Computed values

Within r2SCAN, BaAl2O4 (I-4) is found to have a theoretical density of 3.80 g cm⁻³ and an atomisation energy per atom of 6.21 eV per atom. Experimentally, BaAl2O4 (P63) has a density of 3.99 g/cm³.
MnF4 (P-421m, No. 113) was studied in r2SCAN+U, where its theoretical density equals 3.70 g cm⁻³.
NaThPo2 (Fm-3m, No. 225) was studied in r2SCAN+rVV10, where its theoretical density equals 9.09 g cm⁻³, its formation energy with respect to competing phases equals 257 meV per atom, its atomisation energy per atom equals 3.88 eV per atom and its density of states at the Fermi energy equals 0.91 per eV per atom.
RbICl (R-3, No. 148) was studied in PBE, where its theoretical density equals 2.18 g cm⁻³, its formation energy with respect to competing phases equals 35 meV per atom and its atomisation energy per atom equals 2.46 eV per atom.
Ba2Cu4Th3S10 (Fmm2, No. 42) was studied in r2SCAN, where its theoretical density equals 6.20 g cm⁻³, its formation energy with respect to competing phases equals 32 meV per atom and its atomisation energy per atom equals 5.23 eV per atom.
MgAgAs-type LuPtSb was studied in r2SCAN+rVV10, where its theoretical density equals 12.08 g cm⁻³, its formation energy with respect to competing phases equals -207 meV per atom and its atomisation energy per atom equals 5.80 eV per atom.
CeB6 (Pm-3m, No. 221) was studied in r2SCAN, where its theoretical density equals 4.83 g cm⁻³, its formation energy with respect to competing phases equals -72 meV per atom, its atomisation energy per atom equals 6.46 eV per atom and its density of states at the Fermi energy equals 0.34 per eV per atom. Experiment gives it a density of 4.69 g/cm³ (cubic, 298 K).
MnGe3O7 (R-3, No. 148) was studied in r2SCAN+U+rVV10, where its theoretical density equals 5.31 g cm⁻³ and its formation energy with respect to competing phases equals 108 meV per atom.